Crystal & Symmetry & Method & Splitting of the top two valence bands [eV] \\
\hline
C$_{14}$H$_{12}$BrClN$_2$O$_4$ & P2$_1$ & r2SCAN+rVV10 & 0.00 \\
C$_{16}$H$_{16}$BClFeO$_3$ & P$\bar{1}$ & r2SCAN+rVV10 & 0.00 \\
HgZr$_4$S$_8$ & R$\bar{3}$m & r2SCAN+rVV10 & 1.26 \\
RbNa4Br5 & C2/m & r2SCAN+rVV10 & 0.00 \\
Tl$_2$CS$_3$ & C2/c & r2SCAN+rVV10 & 0.01 \\
KCe2N3 & P63/mmc & r2SCAN meta-GGA & 0.00 \\
KBeScSe$_3$ & Cmcm & r2SCAN meta-GGA & 0.12 \\
KAl(SO4)2 & C2/m & r2SCAN meta-GGA & 0.17 \\
Na$_6$SrI$_8$ & Fm$\bar{3}$m & r2SCAN+rVV10 & 0.00 \\
NaLi$_2$Tl$_3$Br$_6$ & C2/m & r2SCAN+rVV10 & 0.44 \\
Ba$_2$MgSnSe$_5$ & Cmc2$_1$ & r2SCAN+rVV10 & 0.00 \\
ordered Hg$_{0.25}$Cd$_{0.75}$Cl$_2$ & R$\bar{3}$m & r2SCAN+rVV10 & 0.00 \\
Ge(SO4)2 & C2/c & r2SCAN+rVV10 & 0.00 \\
α-LiIO$_3$ & - & r2SCAN meta-GGA & 0.00 \\
CsDyMgTe$_3$ & Cmcm & r2SCAN+rVV10 & 0.03 \\
Ba3Sr3Sb2P4 & P-62m & r2SCAN+rVV10 & 0.00 \\
Cu$_3$InTiSe$_4$ & P2$_1$/m & r2SCAN meta-GGA & 0.01 \\
sillenite Bi$_{12}$SiO$_{20}$ & - & r2SCAN meta-GGA & 0.00 \\
MgSeO4 & Cmcm & r2SCAN meta-GGA & 0.15 \\
BaAg$_2$SiSe$_2$S$_2$ & C2 & r2SCAN+rVV10 & 1.34 \\
Rb$_2$CaCe$_2$Se$_6$ & C2/m & r2SCAN+rVV10 & 0.00 \\
C$_{15}$H$_{12}$F$_2$N$_4$O & P$\bar{1}$ & r2SCAN+rVV10 & 0.06 \\
LiMg$_2$OsH$_7$ & P6$_3$/mmc & r2SCAN meta-GGA & 0.03 \\
Rb$_2$KHfOF$_5$ & I4mm & r2SCAN meta-GGA & 0.00 \\